First-principles data

| formula | system | method | remark | net s spin on the atom (in its PAW sphere) [electrons] | net p spin on the atom (in its PAW sphere) [electrons] | net d spin on the atom (in its PAW sphere) [electrons] |
|---|---|---|---|---|---|---|
| amorphous InGaZnO4 (cooled at 3 K/ps) | Zn atom (neighbours O at 1.86, 1.91 and 2.00 Å; nearest metal Ga at 2.82 Å; 1.96 Å from the defect) at an O vacancy (charge +1; the missing O was bonded to 2 In, 1 Ga and 1 Zn; nearest metals Ga at 1.5 Å, Zn at 2.0 Å, In at 2.1 Å, In at 2.6 Å and Zn at 3.3 Å) | DFT-r2SCAN | a learned potential made the glass; this form is never the stable one in HSE06 | 0.022 | 0.040 | 0.014 |